the gas-phase abstraction Rh(Me-amd)(CO)2 + Cl → Rh(CH3NC(CH3)NCH2)(CO)2 + HCl, Me-amd: N,N'-dimethylacetamidinate
functional: transition-state theory with Eckart tunneling on r2SCAN-D4//ωB97X-D3(BJ)
remark: not checked against measurements; in ωB97M-V at 300 °C it's limited by collisions, so only an upper bound; overstated, as the saddle lies below the reactants
common logarithm of the high-pressure limiting rate coefficient in cm³ molecule⁻¹ s⁻¹ at 100 °C: -9.4
common logarithm of the high-pressure limiting rate coefficient in cm³ molecule⁻¹ s⁻¹ at 200 °C: -9.3
common logarithm of the high-pressure limiting rate coefficient in cm³ molecule⁻¹ s⁻¹ at 300 °C: -9.3
common logarithm of the high-pressure limiting rate coefficient in cm³ molecule⁻¹ s⁻¹ at 400 °C: -9.3